DFT results

tetragonal Ba2EuCu3O6 in P4/mmm, no. 123 | r2SCAN | mass per unit volume 6.63 g/cm³ | energy above the convex hull of competing phases -31 meV/atom | cohesive energy E_c 4.91 eV atom⁻¹ | N(E_F) 0.52 per eV per atom
rhombohedral Mg2Be2ZrN4 in R-3m, no. 166 | r2SCAN | mass per unit volume 4.19 g/cm³ | energy above the convex hull of competing phases 60 meV/atom | cohesive energy E_c 5.31 eV atom⁻¹
orthorhombic NiSeO4 (nickel selenate) in Cmcm, no. 63 | r²SCAN+rVV10 | mass per unit volume 4.91 g/cm³ | energy above the convex hull of competing phases -53 meV/atom | cohesive energy E_c 4.10 eV atom⁻¹ [measured: density 4.808 g/cm³ (NiSO4 type, 298 K, X-ray density, X-ray powder diffraction)]
rhombohedral RbICl2 (rubidium dichloroiodide) in R-3m, no. 166 | r2SCAN | mass per unit volume 3.48 g/cm³ | energy above the convex hull of competing phases 24 meV/atom | cohesive energy E_c 2.40 eV atom⁻¹
RuC3O3Cl2 in C2/m | r²SCAN+rVV10 | mass per unit volume 2.66 g/cm³ | energy above the convex hull of competing phases 53 meV/atom | cohesive energy E_c 5.44 eV atom⁻¹
cubic K2RuNbO6 in Fm-3m, no. 225 | r2SCAN | mass per unit volume 5.01 g/cm³ | cohesive energy E_c 5.24 eV atom⁻¹
orthorhombic LaAu4Si2 in Cmmm, no. 65 | r2SCAN | mass per unit volume 12.21 g/cm³ | energy above the convex hull of competing phases -37 meV/atom | cohesive energy E_c 4.38 eV atom⁻¹ | N(E_F) 0.31 per eV per atom
triclinic AuTeCl7 in P-1, no. 2 | r²SCAN+D4 | mass per unit volume 3.68 g/cm³ | energy above the convex hull of competing phases -16 meV/atom